Simulation summary

r²SCAN predicts that an In atom (bonded to 6 O; 3.94 Å from the defect) at an O vacancy holding one H (charge +1; as H on metal; the missing O was bonded to 1 Ga and 2 Zn; nearest metals Ga at 1.5 Å, Zn at 2.0 Å, Zn at 2.6 Å, Ga at 2.9 Å and Ga at 2.9 Å) in amorphous InGaZnO4 cooled from the melt at 3 K/ps (remark: not checked against measurements; a learned potential made the glass; includes a lasting rearrangement of the glass; without the cell's charged background, about 0.2 eV higher per unit of positive charge; with the core hole its sign may differ) has an In 1s BE shift (initial state only) vs. mean In BE of the defect-free film of 0.44 eV and an initial-state In 1s core-level shift (CLS) from the same atom's binding energy in the pristine structure of -0.18 eV.